According to r2SCAN, the Ru impurity in the coherent twin boundary (Σ3 [1-10](111) symmetric tilt) of FCC Ir (substituting for Ir, 1.3 solute atoms per nm²) (remark: the solute's site lies off the boundary plane) has a minimum Ru-Ir distance of 2.71 Å, a Q_Bader of solute Ru of 0.36 e and a dilation normal to the GB plane relative to the clean GB of -0.01 Å.